{"formula": "LaAuCoGe₂", "sg": "I4̄m2", "xc": "PET-OMat-S (machine-learned potential)", "GH [GPa]": 48.86, "E_VRH [GPa]": 125.7, "C11 [GPa]": 158.0, "C12 [GPa]": 58.39, "C13 [GPa]": 72.40, "C33 [GPa]": 159.2}
{"formula": "ordered AlP₀.₅As₀.₅", "sg": "R3m", "case": "uniaxial strain ε = -1.5% along [11̄00]", "xc": "HSE06@PBE", "theoretical direct gap Eg,dir [eV]": 2.932}
{"formula": "NiAg₃", "sg": "P4/mmm", "case": "uniaxial strain ε = -1% along [110]", "xc": "PBEsol", "cell volume per atom [Å³ per atom]": 15.0}
{"formula": "ordered Sn₀.₂₅Ge₀.₇₅O₂", "sg": "Immm", "xc": "PBEsol", "effective mass of electrons [mₑ]": 0.21}
{"formula": "GaAlO3", "sg": "R3c", "case": "+1.6% biaxial strain in the (0001) plane", "xc": "MACE-MPA-0 (machine-learned potential)", "strain energy [meV per atom]": 7.130, "average in-plane stress (σxx + σyy)/2 (tensile > 0) [GPa]": 7.505}
{"formula": "ordered Mg₀.₇₅Zn₀.₂₅S", "sg": "Pm3̄m", "case": "under biaxial strain of -2.25% in the (001) plane", "xc": "PET-OMAD-S+D3(BJ) (machine-learned potential)", "cell volume per atom [Å³ per atom]": 15.9}
{"formula": "CdZn₅O₆", "sg": "P3m1", "case": "under biaxial strain of +1% in the (0001) plane", "xc": "PBE", "remark": "doubtful: the gap is so narrow that the bands may be inverted", "effective mass of electrons [mₑ]": 0.08}
{"formula": "TiPt3S6Se2", "sg": "P3m1", "xc": "PBEsol", "remark": "doubtful", "electronic density of states near the Fermi level (within about 0.4 eV) [states/eV per atom]": 0.231}
{"formula": "PbSi3C2Ge2", "sg": "Cmm2", "xc": "PBE", "cell volume per atom [Å³ per atom]": 17.4}
{"formula": "Cu2GaAlS4", "sg": "I-4", "case": "+1.5% biaxial strain in the (001) plane", "xc": "vdW-DF2", "cell volume per atom [Å³ per atom]": 21.0}
{"formula": "ordered Mg₀.₅Zn₀.₅O", "sg": "R3m", "case": "under biaxial strain of -3% in the (0001) plane", "xc": "PBE", "cell volume per atom [Å³ per atom]": 11.8}
{"formula": "Li₂GeWO₆", "sg": "R3̄", "case": "under biaxial strain of +2.4% in the (101̄0) plane", "xc": "PET-OMat-S (machine-learned potential)", "strain energy [meV per atom]": 12.02, "average in-plane stress (σxx + σyy)/2 (tensile > 0) [GPa]": 7.875}
{"formula": "ZrNb₇", "sg": "P2/m", "case": "under biaxial strain of -1.5% in the (100) plane", "xc": "ADP (force field)", "cell volume per atom [Å³ per atom]": 18.0}
{"formula": "MnRhAs", "sg": "P6̄2m", "xc": "r2SCAN", "remark": "doubtful: two programs disagree under PBEsol", "formation energy [eV atom⁻¹]": -0.53}
{"formula": "RbMnSb", "sg": "P4/nmm", "xc": "PET-OMat-S (machine-learned potential)", "GH [GPa]": 10.97, "E_VRH [GPa]": 26.99, "Poisson's ratio from the Hill-averaged bulk and shear moduli": 0.230, "longitudinal sound velocity vl (polycrystalline) [km/s]": 2.683, "shear sound speed (polycrystalline) [km/s]": 1.589, "ΘD (elastic) [K]": 162.7}
{"formula": "Fe₉PtNi₂", "sg": "P4/mmm", "case": "at p = 10 GPa", "xc": "PBEsol", "cell volume per atom [Å³ per atom]": 10.5}